Calculated properties

formula  system  theory  remark  result
dimerized Ge(100)-(2×1) with one OH at the same end of every dimer in the row and one H at the opposite end  etch step (*Ge)2(*GeH)Ge(OH) + HBr(g) → (*Ge)2(*GeH)GeBr + H2O(g) (HBr replacing OH), at the Ge that starts bonded to O at 1.80, Ge at 2.44, Ge at 2.45 and Ge at 2.52 Å, whose 1.80 Å bond breaks, 1.28 nm² cell  r²SCAN+rVV10  a proton is already shared or passed in the adsorbed state  zero-point correction to the adsorption energy before reaction 0.15 eV
fluorinated monoclinic ZrO2(-111), with 18.0 F per nm²  ligand transfer F* + TiCl4 → Cl* + TiFCl3, which hands Cl to a top Zr atom (originally bonded to 5 F and 3 O; already with 1 Cl in place of as many F), 1.33 nm² cell  r²SCAN+rVV10  the starting surface has a lower form; the surface is metastable, as it has a lower form  zero-point correction to the adsorption energy before reaction 0.01 eV
β-Si3N4(0001) (NH2: 6.0 nm⁻², NH: 6.0 nm⁻²)  etch step (*N)SiF3 + Cl2(g) → *NCl + SiClF3(g) (Cl2 breaking the last Si-N back bond; once the site has reacted with 2 HF; the site also has a dative bond), 1.50 nm² cell  r²SCAN+rVV10  the reference surface relaxed to a lower form  zero-point correction to the adsorption energy before reaction 0.02 eV
Si(100)-(2×1), with one H on each dimer atom  reaction Si-H* + Ti(C5Me5)(OMe)3 → Si-Ti(C5Me5)(OMe)2* + MeOH (ligand exchange on a hydrogen-ended surface), 1.18 nm² cell  r²SCAN+rVV10  -  zero-point correction to the adsorption energy before reaction 0.01 eV; zero-point correction to the reaction energy (from the separated reactants to the separated products) 0.05 eV
slab of AlN(10-10) with one OH adsorbed at each top-layer Al site and one H at each top-layer N site  etch step *Al + *NH2 + HCl(g) → *Al-Cl + NH3(g) (HCl turning NH2 into NH3; once the site has reacted with 1 HCl), 0.93 nm² cell  r²SCAN+rVV10  the surface is metastable, as it has a lower form  zero-point correction to the adsorption energy before reaction 0.04 eV